Computed values

Within r²SCAN, F3 Pd1 Tl1 (Fd-3m) is found to have a formation enthalpy of -1.58 eV per atom.
CeIr5 (P6/mmm) was studied in PBE, where its formation enthalpy equals -0.34 eV per atom.
Within r2SCAN+U+rVV10, B1 Mn1 O4 Ra1 (P21/m) is found to have a formation enthalpy of -2.61 eV per atom.
Si4BiAs5 (P-3m1) was studied in r2SCAN+rVV10, where its formation enthalpy equals -0.04 eV per atom.
In experiments on Al1 Fe1 U1 (P-62m), the formation enthalpy is -74.1 kJ/mol (high-temperature calorimetry). Al1 Fe1 U1 (Cmcm) was studied in r²SCAN, where its formation enthalpy equals -0.15 eV per atom.
Measurements on H2SO4 (phase not stated) find a formation enthalpy of -193.1 kcal/mol (from rhombic sulfur and gaseous elements). Within r2SCAN+rVV10, H2SO4 (sulfuric acid) (C2/c) is found to have a formation enthalpy of -1.23 eV per atom.
In experiments on Na4Zr2Si3O12 (R-3c), the formation enthalpy is -1519.3 kcal/mol, or -3.1373 eV/atom (298 K). Within r²SCAN, Na4Zr2Si3O12 (R-3c) is found to have a formation enthalpy of -2.98 eV per atom.
Within r2SCAN+rVV10, Sr2GaOsO6 (C2) is found to have a formation enthalpy of -2.35 eV per atom.
MnVO3 (R-3) was studied in r²SCAN, where its formation enthalpy equals -2.40 eV per atom.
Ge1 Ni2 Ti1 (Fm-3m) was studied in r²SCAN, where its formation enthalpy equals -0.50 eV per atom.
Within r2SCAN+rVV10, Rb2 S4 Se1 (C2/m) is found to have a formation enthalpy of -0.71 eV per atom.
Experiment gives LaPb3 (Pm-3m) a formation enthalpy of -206 kJ/mol, or -0.533 eV/atom (AuCu3 type, 298 K, calorimetry). Within r²SCAN, L12 LaPb3 (Pm-3m) is found to have a formation enthalpy of -0.55 eV per atom.
Within vdW-DF-cx, CsLiPtSe3 (P21/m) is found to have a formation enthalpy of -0.78 eV per atom.
Pd3Bi (Pmma) was studied in r²SCAN, where its formation enthalpy equals -0.24 eV per atom.
2-MnP4 (P-1) was studied in r²SCAN, where its formation enthalpy equals -0.35 eV per atom.
Within r²SCAN, Sm-type lithium is found to have a formation enthalpy of 0.00 eV per atom.